DFT results

Compound & Space group & System & Theory & Remark & Result \\
\hline
a-SiO2 surface at a coverage of 4.1 OH/nm² & - & band of the antisymmetric deformation of CH3 bonded to C (2 modes per cell) at the reacting site after the step O-H* + SiMe3(OEt) → O-SiMe2(OEt)* + CH4, slab model with a cell area of 1.5 nm² & rev-vdW-DF2 & not checked against measurements; one small patch, and a learned potential made the glass; the product may have lower forms & IR band intensity per simulation cell (electric field along the surface normal) 1.4 km/mol \\
bare (100)-oriented TiN surface & - & ordered monolayer of the sulfonic acid C6H6O3S (R-SO3H → RSO3* + ½ H2, R = phenyl) & optB88-vdW on rev-vdW-DF2 geometries & this kind of calculation missed its lab check & most stable coverage by energy per molecule (among 3.2, 3.74 and 4.48) 3.20 molecules/nm² \\
Mo & Im-3m & interstitial H at the ⟨100⟩ edge dislocation, Burgers vector ⟨100⟩, line along ⟨011⟩, glide plane (011), one defect per 8.9 Å of line & PBEsol & the same calculation in r2SCAN missed its lab check in other metals & dislocation binding energy Eb (Eb > 0 means attraction) 1.14 eV \\
Ru(EtCp)2 adsorbed on Al/Ru-terminated RuAl(110) & - & - & RPBE//rev-vdW-DF2 & the same calculation in rev-vdW-DF2 missed its lab check & adsorption energy E_ads (negative = bound) 0.49 eV; E_form (ref. Ru(s), CH4(g), H2(g)) 16.48 eV \\
GaAs(110) passivated with OH on Ga and H on As, one on each top-layer atom & - & reaction O-H* + ZnEt2 → O-ZnEt* + C2H6 (first ligand exchange), 1.35 nm² simulation cell & rev-vdW-DF2//r2SCAN+rVV10 & r2SCAN+rVV10 missed its lab check on barriers & activation energy with respect to the adsorbed reactant 0.79 eV; ETS − E(separated reactants) 0.14 eV; barrier for the back reaction of the adsorbed products 1.61 eV; effective energy barrier including the desorption step (largest climb from any state to any later state) 0.79 eV \\
amorphous Ga-Zn oxide (Ga:Zn = 2:1) & - & O atom (neighbours Zn at 1.83 Å (which has 3 O), Zn at 1.87 Å (4 O), Zn at 1.89 Å (4 O)), defect-free, quenched sample 6, 1 eV broadening, energy scale calibrated to ZnO's measured peak & LAK with a full core hole on r2SCAN geometries & not checked against measurements; a learned potential made the glass & O K-edge XAS peak cross-section (1st of 3 peaks) 1.00 Mb; O K-edge absorption cross section at the 2nd of 3 peaks 0.56 Mb; peak absorption cross section σ_peak at the oxygen K edge (3rd peak out of 3) 0.50 Mb \\
cubic Y2O3 & - & Ge–N complex (GeY–NO), charge +3, C1 symmetry, local vibrational mode: the 2nd highest of 2, mainly a stretch of Ge-N & r2SCAN & may lie within the host's longitudinal optical band & proportion of the vibrational mode's kinetic energy localised on the nitrogen of the defect 0.67; fractional contribution to the mode kinetic energy from a Ge neighbour 1.90 Å away from the N of the defect 0.12; modal KE fraction (O neighbour, 1.37 Å from defect N) 0.02; tilt of the defect N atom's oscillation direction away from ⟨100⟩ 18 degrees \\
hydroxyl-terminated α-Al2O3(0001) at a bridging OH coverage of 15.3 nm⁻² & - & Cl atom (in Cl2Ti; bonded to Ti; accepting an H bond from O; one of 2 alike) of the adsorbed product of the step O-H* + O-TiCl3* → (O)2TiCl2* + HCl (earlier: TiCl4 binds at O-H and loses Cl as HCl), coverage 0.73 × 10¹⁴ cm⁻² & HSE06 ΔSCF on r2SCAN+rVV10 geometries & its lab check passed, but had no case like this; the product may have lower forms & EB(Cl 2p3/2) (adsorbate-free surface E_vac = 0, calibrated to one experimental line) 202.35 eV \\